DFT results

Calculations on Nb2N2SO (P-1) with HSE06 yield an atomic volume of 12.1 A^3/atom. Calculations on TiCu4Al (Cmmm) with MACE-MPA-0 (machine-learned potential) yield an atomic volume of 13.0 A^3/atom. With r2SCAN, we obtain for NiZrF6 (Fm-3m) (+0.75% biaxial strain in the (001) plane) an atomic volume of 16.2 A^3/atom. Calculations on NbInGa (Cmcm) with BEEF-vdW yield an atomic volume of 18.9 A^3/atom.